Simulation summary

- Mg2Cd4S3Se3 in Cm, on the lattice of Mg2Pb4S3Se3: GLLB-SC theoretical band gap 1.51 eV
- BiGaO$_2$S in P4mm: HSE theoretical band gap 2.41 eV
- SiSSe in C2/m, under an applied pressure of 3 GPa: TASK theoretical band gap 3.04 eV
- Co$_2$Ni$_2$GePb in P4mm: PBEsol+SOC theoretical band gap 0.00 eV
- Co$_2$CdGe$_2$ in C2/m: LDA theoretical band gap 0.00 eV
- ordered Sr$_{0.5}$Ca$_{0.5}$Br in R$\bar{3}$m: HSE theoretical band gap 0.00 eV
- YBaTe2 in R-3m, #166: MS2 theoretical band gap 0.00 eV
- HfCoZn in Cmcm, under uniaxial strain of +1.5% in the [100] direction: r²SCAN theoretical band gap 0.00 eV
- Ni$_5$AuSn$_2$ in Amm2: AM05 theoretical band gap 0.00 eV
- Cd5ZnSeS3Te2 in Cm, -3% biaxial strain in the (010) plane: HISS+SOC theoretical band gap 1.79 eV
- Zr$_2$TiSe$_4$S$_2$ in C2/m: rVV10 (remark: doubtful: the gap is so narrow that the bands may be crossed or inverted) theoretical band gap 0.10 eV
- Mg$_4$PtAgGe$_2$ in P$\bar{6}$m2: BEEF-vdW theoretical band gap 0.00 eV